Computed values

| compound | system | theory | remark | result |
|---|---|---|---|---|
| amorphous SiO₂ film surface with an areal OH density of 4.1/nm² | tricarbonyl(trimethylenemethane)ruthenium adsorbed on a full inhibitor layer of tris(dimethylamino)(methyl)silane (bound by SiMe(NMe2)3 + H* → SiC5H15N2* + C2H7N; 1.4 per nm²), 1.45 nm² surface unit cell | transition-state theory on HSE06-D3(BJ)//r²SCAN+rVV10 | not checked against measurements; one patch of a glass that a learned potential made; the slab has a lower form; with estimated vibrations | Arrhenius activation energy of molecular desorption at 250 °C 0.58 eV; log10 of the molecular desorption rate constant in s⁻¹ at 150 °C 10.6; log10 of the molecular desorption rate constant in s⁻¹ at 250 °C 12.0; log10 of the molecular desorption rate constant in s⁻¹ at 350 °C 12.8 |
| CH₃CH(CH₃)NHCCH(ads) → CH₃CH(CH₃)NCCH(ads) + H(ads) on CoSi(100) with mixed Co/Si termination | - | RPBE//rev-vdW-DF2 | - | transition-state energy relative to the adsorbed reactant 1.06 eV; TS energy vs. gas-phase reactant -0.83 eV |